Simulation summary

Task: estimate the r2SCAN on r2SCAN+rVV10 geometries result for a C atom (bonded to H and 2 O) of intact adsorbed HCOOH on amorphous HfO2 with 6.7 F per nm² (coverage 0.84 per nm²) (remark: one small patch, and a learned potential made the glass; the surface is metastable, as it has a lower form; at best metastable, as a reacted form is lower; a bond of the surface opens; less sure, as electrons probably drifted into a level that the hole pulls down).
Answer: QTAIM charge of C in the presence of the core hole, including the hole's charge 0.48 e and extra electrons in the adsorbate's Bader volumes with the core hole relative to the ground state (overestimate of charge transfer) 0.46